* unsupported 8-cation-layer (101) slab cleaved from ferroelectric o-HfO2 (Pca21), polarization along c, 1 F⁻ adsorbed on the positive surface and 1 H⁺ on the negative surface per 36 Å² cell: r²SCAN on r²SCAN+rVV10 geometries (remark: not checked against measurements; sensitive to the arrangement of H) vacuum level offset ΔE_vac (positive polar face minus negative polar face) 0.89 eV
* unsupported 6-cation-layer (001) slab cleaved from ferroelectric o-ZrO2 (Pca21), c as the polar axis, each termination takes up 4 H2O per cell of area 27 Å², terminations named for their as-cleaved polarity: r²SCAN on r²SCAN+rVV10 geometries (remark: not checked against measurements; the film left that phase as it relaxed, and what it became depends on the search; some molecules are loosely bound and turn easily; sensitive to the arrangement of H) vacuum level offset ΔE_vac (positive polar face minus negative polar face) -1.52 eV
* a free-standing (100) film of 6 cation layers cut from polar orthorhombic (Pca21) Hf0.5Zr0.5O2, polar axis c, Hf and Zr in alternate planes, with 3 H2O taken up on each face per 26 Å² cell: r²SCAN on r²SCAN+rVV10 geometries (remark: not checked against measurements; some molecules are loosely bound and turn easily; sensitive to the arrangement of H) vacuum level offset ΔE_vac (positive polar face minus negative polar face) -1.31 eV